Simulation summary

| crystal | space group | case | functional | remark | result |
|---|---|---|---|---|---|
| the gas-phase dissociative electron attachment e⁻ + AlMe(NiPr2) → Al(NiPr2) + CH3⁻ | - | - | B2GP-PLYP-D3(BJ)//ωB97X-D3(BJ) | not checked against measurements | thermodynamic energy threshold E_thr at 0 K 1.65 eV |
| (0001)-oriented AlN with NH2 (θ = 0.75) and NH3 (θ = 0.25) on separate top Al atoms, after F-for-NH2 substitution at an areal density of 9.0 × 10¹⁴ cm⁻² | - | reaction NH2(surface) + HF(g) → F(surface) + NH3(g), 1.00 nm² cell | HSE06//r2SCAN+rVV10 | not checked against measurements; the polar slab has an unscreened field | coverage-averaged reaction energy, 0 → this coverage -1.43 eV; mean differential reaction energy over the coverage step from 6.0 per nm² to this coverage -1.12 eV |
| cleavage of the Ge–H bond in the SiGe cluster model Ge(SiH3)2(OH)–H by HF in aqueous solution | - | 3 further explicit waters, etchant at 1 mol/L, associative path | r2SCAN-D4/SMD//B3LYP-D4 | this method missed its lab check; the change with temperature is unreliable; ωB97M-V's barriers for Ge and SiGe are far above those from measured etch rates | log10 of the per-bond transition state theory rate in s⁻¹ at 80 °C in 1 M etchant -4.1 |
| Al | Fm-3m | [011] step on the (100) surface, unreconstructed, one layer high, from the vicinal (3 -1 1) surface with terraces 4.3 Å wide | r2SCAN+rVV10 on rescaled PBEsol geometries | rough, as it depends on the slab's thickness; such dipoles came out smaller than the few measured ones | step dipole moment per repeat unit (positive when it reduces the work function) 0.043 D |
| one Nb atom on substrate-free monolayer 1H-MoS2 with an isolated O_S point defect in the top S sublayer | - | - | rev-vdW-DF2 on r2SCAN+rVV10 geometries | the same calculation in r2SCAN+rVV10 missed its lab check | E_TS − E_free atom for penetration through the sheet -1.33 eV; transition-state energy for passing through the sheet, relative to an adatom on the pristine sheet 1.64 eV |
| Hf0.5Zr0.5O2:Ti (Pca2₁, Ti on 6.25% of cation sites) | - | (001) film at +2% biaxial strain, one quasi-random Hf15Zr15Ti2O64 cell | r2SCAN+rVV10 | - | O effective coordination number 3.2; mean bond length around O 2.131 angstrom |
| nitrogen substituting for oxygen together with added hydrogen near the amorphous HfO2/amorphous InGaZn4O7 interface | - | 2.7 Å into the amorphous InGaZn4O7 from interface 1 | HSE06 hybrid DFT | one site in one model; a metastable level; the glass itself may hold the carrier; the passivant doesn't stay bonded at the defect; this method missed its lab check | E(+1/0) − E_V, with E_V of amorphous InGaZn4O7 0.89 eV |
| the Σ7 (321)[-111] symmetric tilt grain boundary in rock-salt TiN | - | - | LAK + Landauer transport | the same calculation in r2SCAN missed its lab check on pure metals' clean boundaries | specific resistance 1.06 fΩ m²; 1 − T̄ (T̄ = mean electron transmission probability) 57.5 %; specific Landauer conductance (per unit area) 0.5442 ×10¹⁵ S/m² |
| low-density amorphous InGaZnO4 (5.24 g/cm³) | - | Ga atom (bonded to 4 O; 3.98 Å from the defect) at an O vacancy (charge +2; the missing O was bonded to 1 In, 1 Ga and 1 Zn; nearest metals In at 2.5 Å, Zn at 2.7 Å, Ga at 2.8 Å, Zn at 3.0 Å and In at 3.1 Å) | LAK on r2SCAN geometries | such values missed their lab check; a learned potential made the glass | C_Q(⁷¹Ga) -17.7 MHz |
| reaction Mo((CH3)3CNH)(NH2)* → Mo((CH3)3CNH)(NH)* + H* on Mo/N-terminated β-Mo2N(001) | - | - | rev-vdW-DF2 | this method missed its lab check; the program warned about an electronic state | activation energy from the adsorbed reactant 1.17 eV |
| bare (001) face of TiSi2 in the C54 structure (Strukturbericht notation) | - | reaction Ru(tmm)(CO)3 → Ru(tmm)(CO)2* + CO* (Ru(tmm)(CO)3 = tricarbonyl(trimethylenemethane)ruthenium) at a full inhibitor layer of trimethoxy(propyl)silane (bound by Si(nPr)(OMe)3 → SiC5H13O2* + CH3O*; 1.3 per nm²), 1.57 nm² cell, gas at 10 Pa | transition-state theory on rev-vdW-DF2//r2SCAN+rVV10 | not checked against measurements; from a constrained structure, not a true saddle; the inhibitors move aside, over an unknown barrier; the slab has a lower form; the top may be a constrained point on the way into the layer; with estimated vibrations | Arrhenius activation energy for reaction from the adsorbed state (250 °C) 0.31 eV; log10 of the first-order rate constant for reaction of the adsorbed species, in s⁻¹, at 250 °C 10.5; lg(k_rev/s⁻¹), T = 250 °C 5.3; log10(forward TOF / s⁻¹) at 250 °C, without the back reaction 0.8 |
| amorphous In-Zn oxide (In:Zn = 2:1) | - | Zn atom (bonded to 4 O; 3.79 Å from the defect) at an O vacancy (charge +2; the missing O was bonded to 4 In; nearest metals In at 2.0 Å, In at 2.1 Å, In at 2.3 Å, In at 2.6 Å and In at 3.4 Å) | LAK on r2SCAN geometries | such values missed their lab check; a learned potential made the glass | C_Q (e²qQ/h) of ⁶⁷Zn 23.4 MHz |
| InGaZnO4:Hf (R3m, 11.1% substitution on the Zn site, [Hf] = 1.4×10²¹ cm⁻³) | - | crystal with Ga and Zn in separate layers, periodic array of neutral dopants, at the undoped r2SCAN lattice, no spin-orbit coupling | LAK on r2SCAN geometries | not checked against measurements | M_rms·V_cell for dopant scattering of electrons (q = 0.73 Å⁻¹, states 1.51 eV from E_c) 10 eV Å³ |
| removal of NH2 from gaseous RuF3(NH2) to leave RuF3 | - | - | ωB97M-V//ωB97X-D3(BJ) | not checked against measurements; a ground state's spin is unsure | dissociation energy at 0 K 2.28 eV |
| a free-standing (001) film of 5 cation layers cut from antipolar orthorhombic (Pbca) HfO2 | - | indexed on a 10.0 × 5.2 × 5.0 Å cell, bare | r2SCAN+rVV10 | not checked against measurements | cation interlayer distance d_1,2, counted from the surface and averaged over the two sides of the slab 2.274 angstrom; cation interlayer distance d_2,3, counted from the surface and averaged over the two sides of the slab 2.568 angstrom |
| pair of neutral Be and Mo atoms in vacuum | - | lowest electronic state found | scalar-relativistic r2SCAN | - | energy difference ΔE between the second-lowest and lowest electronic configurations found at a separation of 1.5 Å 0.18 eV; energy difference ΔE between the second-lowest and lowest electronic configurations found at a separation of 1.6 Å 0.10 eV; energy difference ΔE between the second-lowest and lowest electronic configurations found at a separation of 1.8 Å 0.23 eV; energy difference ΔE between the second-lowest and lowest electronic configurations found at a separation of 2 Å 0.32 eV; energy difference ΔE between the second-lowest and lowest electronic configurations found at a separation of 2.2 Å 0.76 eV |